We ran rev-vdW-DF2//r²SCAN+rVV10 on the reaction Ni* + F* + SiH4(g) → NiH* + SiH3F(g) at a top Ni atom (originally bonded to 5 F) on NiF2(110) (1.20 nm² cell) (remark: not checked against measurements; its electronic state is in doubt) and found that its ligand-uptake reaction energy is -0.56 eV. When the reaction Fe(hfac)2* + F* + Hhfac(g) → Fe(hfac)3* + HF(g) at a top Fe atom (originally bonded to 5 F) on FeF3(01-12), fivefold site (A = 1.33 nm² per surface cell) is calculated with rev-vdW-DF2//r²SCAN+rVV10 (remark: not checked against measurements; a state may be metastable; crowded by its periodic images), the ligand-uptake reaction energy is 0.12 eV. We ran r²SCAN+rVV10 on the reaction Sn* + CO(g) → Sn(CO)* at a top Sn atom (originally bonded to 5 O and 1 F) on surface-fluorinated rutile-type SnO2(110) with an areal F density of 9.3 nm⁻² (A = 1.29 nm² per surface cell) (remark: not checked against measurements; a state may be metastable; sensitive to the slab's thickness) and found that its ligand-uptake reaction energy is 1.19 eV. We ran rev-vdW-DF2//r²SCAN+rVV10 on the reaction YBr2* + F* + HBr(g) → YBr3* + HF(g) at a top Y atom (originally bonded to 8 F) on YF3(010) (1.66 nm² cell) (remark: not checked against measurements) and found that its ligand-uptake reaction energy is 0.19 eV. We ran r²SCAN+rVV10 on the reaction GaCl3(PEt3)* + PEt3(g) → GaCl3(PEt3)2* at a top Ga atom (originally bonded to 3 O) on clean β-Ga2O3(010) surface (A = 1.37 nm² per surface cell) (remark: not checked against measurements; a state may be metastable; crowded by its periodic images; the surface is metastable, as it has a lower form) and found that its ligand-uptake reaction energy is -0.47 eV. When the reaction Ni* + PF3(g) → Ni(PF3)* at the added Ni atom (originally bonded to 3 Ni) on Ni(111) carrying one adatom (A = 1.30 nm² per surface cell) is calculated with r²SCAN+rVV10 (remark: not checked against measurements; a state may be metastable), the ligand-uptake reaction energy is -1.66 eV. We ran HSE06-D3(BJ)//r²SCAN+rVV10 on the reaction Zr* + F* + CH3COOH(g) → Zr(CH3COO)* + HF(g) at the added Zr atom (originally bonded to 6 F) on β-phase ZrF4(100) with a single added ZrF4 unit (A = 1.54 nm² per surface cell) (remark: not checked against measurements) and found that its ligand-uptake reaction energy is -0.61 eV. When the reaction Al* + F* + iPrOH(g) → Al(OiPr)* + HF(g) at the added Al atom (originally bonded to 5 F) on α-AlF3(01-12) with one added AlF3 unit (1.92 nm² cell) is calculated with RPBE//r²SCAN+rVV10 (remark: not checked against measurements), the ligand-uptake reaction energy is 0.48 eV. We ran r²SCAN+rVV10 on the reaction Y(NMe2)2* + F* + HNMe2(g) → Y(NMe2)3* + HF(g) at a top Y atom (originally bonded to 3 O and 3 F) on fluorinated (111) facet of bixbyite Y2O3 carrying 3.1 F per square nanometre (A = 1.94 nm² per surface cell) (remark: not checked against measurements; a state may be metastable) and found that its ligand-uptake reaction energy is 2.33 eV. When the reaction La(NH2)* + Cl* + NH3(g) → La(NH2)2* + HCl(g) at a top La atom (originally bonded to 8 Cl) on (10-10) LaCl3 (A = 1.96 nm² per surface cell) is calculated with RPBE//r²SCAN+rVV10 (remark: not checked against measurements), the ligand-uptake reaction energy is 1.25 eV. When the reaction Ga* + F* + Si(CH3)3(OCH3)(g) → Ga(OCH3)* + SiF(CH3)3(g) at the added Ga atom (originally bonded to 6 F) on GaF3(01-12) with a single GaF3 unit added (A = 2.01 nm² per surface cell) is calculated with rev-vdW-DF2//r²SCAN+rVV10 (remark: not checked against measurements; a state may be metastable), the ligand-uptake reaction energy is -0.92 eV. We ran r²SCAN+rVV10 on the reaction SnI2* + F* + SiI4(g) → SnI3* + SiFI3(g) at a top Sn atom (originally bonded to 6 F) on (001) SnF4 (A = 1.65 nm² per surface cell) (remark: not checked against measurements; a state may be metastable) and found that its ligand-uptake reaction energy is -0.41 eV. We ran HSE06-D3(BJ)//r²SCAN+rVV10 on the reaction Hf(acac)2* + F* + Sn(acac)2(g) → Hf(acac)3* + SnF(acac)(g) at a top Hf atom (originally bonded to 6 F) on non-crystalline HfOF2 (A = 1.39 nm² per surface cell) (remark: not checked against measurements; a state may be metastable; crowded by its periodic images; one site of one small amorphous model) and found that its ligand-uptake reaction energy is -0.39 eV. When the reaction Sr(NMe2)* + F* + HNMe2(g) → Sr(NMe2)2* + HF(g) at a top Sr atom (originally bonded to 7 F) on (111) SrF2 (A = 1.29 nm² per surface cell) is calculated with RPBE//r²SCAN+rVV10 (remark: not checked against measurements), the ligand-uptake reaction energy is 2.71 eV. We ran RPBE//r²SCAN+rVV10 on the reaction Ti(Me2amd)* + H(Me2amd)(g) → Ti(Me2amd)2* + H* (on O) (Me2amd = N,N'-dimethylacetamidinate) at a top Ti atom (originally bonded to 5 O) on bare rutile-phase TiO2(110) slab (A = 1.15 nm² per surface cell) (remark: not checked against measurements; a state may be metastable; crowded by its periodic images; sensitive to the slab's thickness) and found that its ligand-uptake reaction energy is 1.71 eV. We ran RPBE//r²SCAN+rVV10 on the reaction CoCl2(py)* + pyridine(g) → CoCl2(py)2* (py = pyridine) at a top Co atom (originally bonded to 5 O) on clean CoO(100) slab (A = 1.42 nm² per surface cell) (remark: not checked against measurements; a state may be metastable) and found that its ligand-uptake reaction energy is 0.43 eV.